Calculated properties

## excess Pt atom in non-crystalline Al₂O₃, Fermi level at mid-gap
DFT (r2SCAN) results
remark: not checked against measurements; a learned potential made the glass
charge state with the lowest formation energy: 0.00 e

## a-Na₂Si₂O₅, reaction Na-O + H2 → Na-H + H-O of one molecule with one Na-O bond, mean over 2 typical bonds
r²SCAN on r²SCAN+rVV10 geometries results
remark: the same calculation in r2SCAN+rVV10 missed its lab check on reaction energies; a learned potential made the glass; the search is unsure in glasses with a metal; many such bonds gave no path; at some sites the attacked bond doesn't fully break; at some sites it includes a lasting rearrangement of the glass
product-state energy with the free molecule plus empty glass as the zero of energy (negative = more stable): 1.66 eV

## rock-salt zirconium nitride, vacancy-In pair (V(Zr)–In(Zr)), in the lowest form on its migration path
DFT (PBEsol) results
remark: a rival form or path lies close; not checked against measurements
Ω_rel: -1.2 Å³

## diffusion of the N self-interstitial along the Σ11 (113)[1-10] symmetric tilt grain boundary in rock-salt TiN
DFT (PBEsol) results
remark: not checked against measurements
migration energy barrier in the [11̄0] direction: 0.85 eV
migration energy barrier in the [332̄] direction: 2.62 eV
minimum migration barrier over directions, relative to the bulk value: 0.09 eV
migration barrier in the easiest direction minus the bulk's, plus the segregation energy: -4.69 eV

## rutile titanium dioxide in P4₂/mnm, tetragonal, substitutional Cr impurity at the Ti site, charge 0, spin 1, about C2 symmetry, nucleus: Cr with 6 O at 1.76 to 2.08 Å, part of the defect and with the most spin
hybrid DFT (HSE06) results
spin density integrated over the atom's Voronoi cell: 2.026 electrons
N_s↑ − N_s↓ in the atom's PAW sphere: 0.018 electrons
p contribution to the site's PAW-sphere spin magnetisation: 0.021 electrons
N_d↑ − N_d↓ in the atom's PAW sphere: 2.013 electrons

## α-Ga2O3 (R-3c) with Ce on 3.12% of the Ga sites (1.3×10²¹ cm⁻³), periodic array of neutral dopants, at the undoped r2SCAN lattice, no spin-orbit coupling
DFT (r2SCAN) results
remark: not checked against measurements; one dopant per cell can't show mixed charge states; dopant states pin the Fermi level, so the carrier count is an estimate
number of free electrons donated by each dopant atom: 0.22

## Si-H bond of Si(SiH₃)₂(OH)-H, a model cluster for silicon, oxidized by aqueous peroxyacetic acid in the presence of HF, 3 further explicit waters, etchant at 1 mol/L, its parts already together, an alternative to the lowest path found, one-step oxidation
r²SCAN-D4/SMD//B3LYP-D4 results
remark: this method missed its lab check
ΔG‡ at 25 °C (maximum rise in G from the reactants or any prior minimum): 62.0 kJ mol⁻¹

## polar o-Hf₀.₅Zr₀.₅O₂ with 12.5% of the cations replaced by Ti, clamped to the polar phase's (111) plane at -2% biaxial strain, in its own lowest orientation, one quasi-random Hf14Zr14Ti4O64 cell
r²SCAN+rVV10 results
effective coordination number around Ti: 6.3
mean bond length at Ti sites: 2.015 angstrom
effective coordination number around Hf: 6.8
mean bond length at Hf sites: 2.114 angstrom
effective coordination number around Zr: 6.7
mean bond length at Zr sites: 2.127 angstrom

## V_Ga near the Al₂O₃/In₀.₅Ga₀.₅As(001) interface with As termination, 8.3 Å into the In0.5Ga0.5As from interface 1, the upper As-terminated (001) face of In0.5Ga0.5As against Al2O3, at a site bonded to 4 As
HISS results
remark: one site in one model; a metastable level in HSE06; not converged with the cell's size; a broken-symmetry spin state; the same calculation in HSE06 missed its lab check
-1/-2 trap level above the In₀.₅Ga₀.₅As valence band edge: 0.35 eV

## NH₂/NH-terminated β-Si₃N₄(0001) (6.0 NH₂ nm⁻², 6.0 NH nm⁻²), band of the bend of NH bonded to two Si (one mode per cell) at the reacting site after the step N-H* + N-HfCl3* → (N)2HfCl2* + HCl (earlier: HfCl4 binds at N-H and loses Cl as HCl), 1.5 nm² cell
rev-vdW-DF2 results
remark: such values missed their lab check in r2SCAN+rVV10; the product may have lower forms
harmonic frequency: 1162 cm-1

## Mo₃Si (trimolybdenum silicide) in Pm3̄n, cubic, substitutional Ag impurity at the Mo site, rich limits set by the pure elements or spontaneous vacancies, ignoring other compounds
PBEsol on r²SCAN geometries results
remark: not checked against measurements
heat of solution of bulk silver at the Mo-rich limit: 3.00 eV
heat of solution of bulk silver at the Si-rich limit: 2.51 eV

## clean InP(110), etch step *In + *PH2 + HBr(g) → *In-Br + PH3(g) (HBr turning PH2 into PH3; once the site has reacted with 2 HBr), 1.47 nm² cell
ωB97M-V//r²SCAN+rVV10 results
remark: not checked against measurements; other bonds change too; the reference surface relaxed to a lower form
E_rxn at the best site found, isolated reactants to isolated products: -1.07 eV

## non-crystalline Ga-Zn oxide of metal composition Ga:Zn = 2:1, Ga atom (neighbours O at 1.87, 1.87 and 1.93 Å; H at 1.55 Å; nearest metal Zn at 2.80 Å; 1.55 Å from the defect) at an O vacancy holding two H (charge 0; as two H on metals; the missing O was bonded to 2 Ga and 1 Zn; nearest metals Ga at 1.7 Å, Ga at 1.9 Å, Zn at 2.0 Å, Zn at 3.0 Å and Ga at 3.1 Å)
r²SCAN ΔSCF results
remark: not checked against measurements; a learned potential made the glass
ΔE_B(Ga 2p) with respect to the pristine-film Ga average: -0.24 eV

## tetragonal (P42/nmc) ZrO2 with La on 3.12% of the cation sites, Sc on 3.12% of the cation sites and compensating vacancies on 1.56% of the O sites, stress-free, one quasi-random Zr30LaScO63 cell
DFT (PBEsol) results
remark: not checked against measurements
shortest lattice parameter of the pseudocubic cell: 5.089 angstrom
intermediate axis length of the pseudocubic unit cell: 5.092 angstrom
length of the longest pseudocubic cell edge: 5.175 angstrom

## gaseous MnOBr2, name: dibromooxomanganese
binary-encounter-Bethe (BEB) theory on G0W0 levels//ωB97X-D3(BJ) results
remark: not checked against measurements
Maxwellian EII rate coefficient at kT_e = 2 eV: 2.9e-16 m³/s
Maxwellian EII rate coefficient at kT_e = 3 eV: 2.6e-15 m³/s
Maxwellian EII rate coefficient at kT_e = 5 eV: 1.8e-14 m³/s
Maxwellian EII rate coefficient at kT_e = 10 eV: 9.1e-14 m³/s

## pristine (010) facet of β-phase Ga₂O₃, etch step *GaF + HF(g) → *GaF-F + H (on 1 O), where F is shared with Ga (HF splitting its H-F bond; once the site has reacted with 1 HF), 1.37 nm² cell
r²SCAN+rVV10 results
remark: not checked against measurements; a barrierless path may exist; a higher saddle may lie on the way; a lower path may exist; a surface atom is also pulled from its site; the molecule first splits at other atoms; the saddle covers only a later part of the step; the saddle covers only part of the step; the surface is metastable, as it has a lower form
E_a,rev: 0.15 eV

## Si (silicon), C-Zn pair (Cᵢ–Zn(Si)), net spin 1 μB at charge -1 and 0 μB at charge -2, in a metastable form at charge -1
HISS results
remark: the same atoms are lower as another defect; such values missed their lab check
vertical defect-to-conduction-band transition energy, initial charge -2: 0.30 eV
vertical photoluminescence energy for hole capture at charge -2: 1.12 eV
vertical hole photoionization energy of the defect in charge state -1: 1.38 eV

## NbAl₃ (niobium trialuminide) in I4/mmm, tetragonal, N interstitial, most stable site, N next to 5 Al and 1 Nb, N taken from NH3 with release of H2
PBEsol on rescaled r²SCAN geometries results
remark: not checked against measurements
E_sol (no ZPE): 1.72 eV
ΔE_sol (with r2SCAN ZPE correction): 1.30 eV

## the aqueous oxidation of the Si-C bond of SiF3-CH2SiH3 (a cluster model of SiC or SiCO) by H2O2, 3 further explicit waters, etchant at 1 mol/L, multistep oxidation
ωB97M-V/SMD//B3LYP-D4 results
remark: this method missed its lab check; probably too high, as this functional overestimates saddles with a long O-O bond
electronic energy of the second transition state relative to the separated reactants (Si-O forms, C-O forms, Si-C breaks, O-O breaks and H transfer): 76.4 kJ/mol

## hydroxylated (0001) surface of wurtzite-type ZnO, bearing 5.6 bridging OH groups per square nanometre, reaction O-ZnEt* + H2O2 → O-Zn(OEt)* + H2O (oxidant's insertion; following O-H* + ZnEt2 → O-ZnEt* + C2H6; the grafted Zn is bonded to one O and one OH of the surface), 1.08 nm² cell
r²SCAN+rVV10 results
remark: not checked against measurements; the polar slab has an unscreened field
adsorption energy before reaction (negative if bound): -1.61 eV

## SiHCl₃/AlN(101̄0) adsorption system with a bare substrate, coverage 1.08 per nm², reacted: split into SiHCl2 (on Al and N) and Cl (on Al), 1 Si-Cl bond opened
r²SCAN+rVV10 results
remark: not checked against measurements; other products may be lower
adsorption energy of the reacted state relative to the gas-phase molecule (negative if exothermic): -3.78 eV

## GaF₃(011̄2) at its fivefold site, ligand transfer F* + SOCl2 → Cl* + SOFCl, which hands Cl to a top Ga atom (originally bonded to 5 F), 2.01 nm² cell
r²SCAN+rVV10 results
remark: the ligand ends on another atom
chlorine-gallium distance in the product between the atoms that were meant to bond: 3.87 angstrom

## Si₀.₅Ge₀.₅(100)-2×1 with one H saturating the dangling bond of each dimer atom, etch step Cl2(g) → Cl (on the site's neighbour Ge) + Cl (on the site's own Si), with the surface's Si-Ge parted (the first reaction of Cl2 near the Si-Si back bond of (*Ge)(*GeH)(*Si)SiH), at a site with one Si that starts bonded to H at 1.49, Si at 2.36, Ge at 2.40 and Ge at 2.45 Å, 1.22 nm² cell
r²SCAN+rVV10 results
remark: this method missed its lab check on barriers; another bond may react more easily; one random arrangement of the alloy
intrinsic activation barrier (referenced to the adsorbed reactants): 0.32 eV
ΔE_TS vs. isolated reactants: 0.05 eV
E_a,rev: 3.32 eV
ΔE‡_overall (maximum of E_j − E_i with state j after state i): 0.32 eV

## gas-phase dissociative ionization e⁻ + Si(OMe)3(dmp) → Si(OMe)2(dmp) + OCH3⁺ (rearranged) + 2 e⁻, dmp: 3-dimethylaminopropyl
r²SCAN-D4//ωB97X-D3(BJ) results
remark: not checked against measurements
thermochemical threshold E_th(0 K): 12.16 eV

## inverse spinel zinc orthostannate in P4₁22, tetragonal, Pd interstitial
DFT (r2SCAN) results
closest palladium–oxygen distance, charge state +4: 2.02 angstrom
closest palladium–oxygen distance, charge state +3: 2.05 angstrom
closest palladium–oxygen distance, charge state +1: 2.00 angstrom
closest palladium–oxygen distance, charge state 0: 2.00 angstrom

## gas-phase dissociative ionization e⁻ + Sn(tBu)(NMe2) → Sn(tBu) + NMe2⁺ (rearranged) + 2 e⁻
PBE0-D3(BJ)//ωB97X-D3(BJ) results
remark: not checked against measurements
thermochemical threshold E_th(0 K): 8.43 eV

## monolayer WS₂, one impact of a neutral 15 eV Ar atom, incident along the normal, on a line that passes 0.49 Å from S at the top and 1.42 Å from W 1.6 Å below the top, slab at 0 K, at the moment of the greatest force on the projectile
PBEsol on r²SCAN geometries results
remark: not checked against measurements; one trajectory, not a mean
relative potential energy (reference: substrate at rest, projectile far from the surface): 6.78 eV

## post-reaction complex for the gas-phase silyl transfer InF₃ + Si₂Cl₆ → In(SiCl₃)F₂ + SiCl₃F, singlet
ωB97X-D3(BJ) results
interatomic distance R(In-F) for the bond cleaved during the reaction: 2.45 angstrom
In-F Mayer bond order (bond broken by the reaction): 0.11
internuclear distance R(Si-Si) of the bond that undergoes scission: 4.56 angstrom
MBO(Si–Si), bond broken by the reaction: 0.00
In–Si distance (bond formed in the reaction): 2.50 angstrom
Mayer bond order of the In–Si bond formed in the reaction: 0.89

## non-crystalline Ga-Zn oxide of metal composition Ga:Zn = 1:1, Zn atom (bonded to 4 O; 3.96 Å from the defect) at an O vacancy (charge 0; the missing O was bonded to 2 Ga and 2 Zn; nearest metals Ga at 1.2 Å, Ga at 1.6 Å, Zn at 2.4 Å, Zn at 2.4 Å and Zn at 3.4 Å)
LAK on r²SCAN geometries results
remark: such values missed their lab check; a learned potential made the glass
⁶⁷Zn quadrupole coupling C_Q (eQV_zz/h): 29.5 MHz

## amorphous HfOF2, reaction Hf* + 4 F* + Hacac(g) → Hf vacancy + HfF3(acac)(g) + HF(g) at a top Hf atom (originally bonded to 6 F), 1.39 nm² cell
rev-vdW-DF2//r²SCAN+rVV10 results
remark: r2SCAN+rVV10 missed its lab check on which materials etch; one site of one small amorphous model
energy of the overall reaction per atom removed: 2.08 eV

## MgO (magnesium oxide), vacancy-Li pair (V(Mg)–Li(Mg)), charge -1, spin 1, about C2v symmetry, nucleus: O with 4 Mg at 2.10 to 2.20 Å and 1 Li at 2.22 Å, with the most spin, mean of 2 alike
PBEsol on HSE06 geometries results
isotropic hyperfine interaction with the oxygen-17 nucleus: -13.2 MHz
uniaxial hyperfine constant b of the oxygen-17 nucleus (A∥ = a + 2b): -36.8 MHz
e²qQ/h for ¹⁷O: -8.95 MHz
spin density integrated over the atom's Voronoi cell: 0.553 electrons

## second intermediate state on the reaction path for Ti–O bond rupture by HCl in water-solvated TiF₃-OTi(OH)₃ (cluster model for TiO₂), 3 further explicit waters, etchant at 1 mol/L, its parts already together, a path on which the metal first binds the new group; at this point: with the bond whole and a new group other than water on the metal
B3LYP-D4/C-PCM results
remark: a structure keeps a stray imaginary mode
entering group–reaction centre–leaving group bond angle: 169 degrees